First-principles data

- Ba3Fe2O6 (I4/mmm): r²SCAN+U MFP above which phonons contribute half of κL at 300 K from the Boltzmann transport equation with r²SCAN+U 40.0 nm, four-phonon scattering fraction for heat-carrying modes at 300 K from the Boltzmann transport equation with r2SCAN+U 4.5 %
- Ca2Co(SO3)3 (P-1): r²SCAN+U MFP above which phonons contribute half of κL at 300 K from the Boltzmann transport equation with r²SCAN+U 18.0 nm, four-phonon scattering fraction for heat-carrying modes at 300 K from the Boltzmann transport equation with r2SCAN+U 12.3 %
- MgNi4O8 (R-3m): r²SCAN+U MFP above which phonons contribute half of κL at 300 K from the Boltzmann transport equation with r²SCAN+U 76.2 nm, four-phonon scattering fraction for heat-carrying modes at 300 K from the Boltzmann transport equation with r2SCAN+U 2.9 %
- SrMn2O(PO4)2 (C2): r²SCAN+U MFP above which phonons contribute half of κL at 300 K from the Boltzmann transport equation with r²SCAN+U 11.4 nm, four-phonon scattering fraction for heat-carrying modes at 300 K from the Boltzmann transport equation with r2SCAN+U 20.5 %
- MgV4O10 (P-1): r²SCAN+U MFP above which phonons contribute half of κL at 300 K from the Boltzmann transport equation with r²SCAN+U 48.3 nm, four-phonon scattering fraction for heat-carrying modes at 300 K from the Boltzmann transport equation with r2SCAN+U 4.7 %
- Ni34Mn3O40 (I4/mmm): r²SCAN+U MFP above which phonons contribute half of κL at 300 K from the Boltzmann transport equation with r²SCAN+U 162.9 nm, four-phonon scattering fraction for heat-carrying modes at 300 K from the Boltzmann transport equation with r2SCAN+U 3.7 %
- NiWO4 (P2/c): r²SCAN+U MFP above which phonons contribute half of κL at 300 K from the Boltzmann transport equation with r²SCAN+U 37.9 nm, four-phonon scattering fraction for heat-carrying modes at 300 K from the Boltzmann transport equation with r2SCAN+U 3.5 %
- Pr2MnTiO6 (P21/c): r²SCAN+U MFP above which phonons contribute half of κL at 300 K from the Boltzmann transport equation with r²SCAN+U 51.3 nm, four-phonon scattering fraction for heat-carrying modes at 300 K from the Boltzmann transport equation with r2SCAN+U 6.0 %
- Sr2MnSbO6 (I4/m): r²SCAN+U MFP above which phonons contribute half of κL at 300 K from the Boltzmann transport equation with r²SCAN+U 19.4 nm, four-phonon scattering fraction for heat-carrying modes at 300 K from the Boltzmann transport equation with r2SCAN+U 9.7 %
- rock-salt MnO (Fm-3m): r²SCAN+U MFP above which phonons contribute half of κL at 300 K from the Boltzmann transport equation with r²SCAN+U 60.2 nm, four-phonon scattering fraction for heat-carrying modes at 300 K from the Boltzmann transport equation with r2SCAN+U 18.0 %
- BaCu(PO4)F (P212121): r²SCAN+U MFP above which phonons contribute half of κL at 300 K from the Boltzmann transport equation with r²SCAN+U 23.9 nm, four-phonon scattering fraction for heat-carrying modes at 300 K from the Boltzmann transport equation with r2SCAN+U 9.8 %
- murdochite-type Ni6MnO8 (Fm-3m): r²SCAN+U MFP above which phonons contribute half of κL at 300 K from the Boltzmann transport equation with r²SCAN+U 121.8 nm, 4ph share of the scattering rate of heat-carrying phonons (r2SCAN+U, 300 K) 4.63 %
- LiNiTiO4 (C2/c): r²SCAN+U MFP above which phonons contribute half of κL at 300 K from the Boltzmann transport equation with r²SCAN+U 33.1 nm, four-phonon scattering fraction for heat-carrying modes at 300 K from the Boltzmann transport equation with r2SCAN+U 7.8 %
- orthorhombic Ni3(AsO4)2: r²SCAN+U MFP above which phonons contribute half of κL at 300 K from the Boltzmann transport equation with r²SCAN+U 80.4 nm, four-phonon scattering fraction for heat-carrying modes at 300 K from the Boltzmann transport equation with r2SCAN+U 2.7 %
- FeF3 (Fd-3m): r²SCAN+U MFP above which phonons contribute half of κL at 300 K from the Boltzmann transport equation with r²SCAN+U 28.8 nm, four-phonon scattering fraction for heat-carrying modes at 300 K from the Boltzmann transport equation with r2SCAN+U 10.7 %
- Ti2V4O9 (P-3c1): r²SCAN+U MFP above which phonons contribute half of κL at 300 K from the Boltzmann transport equation with r²SCAN+U 69.7 nm, four-phonon scattering fraction for heat-carrying modes at 300 K from the Boltzmann transport equation with r2SCAN+U 3.0 %, relative increase in r²SCAN+U κph at T = 300 K with isotope scattering switched off 1.26 %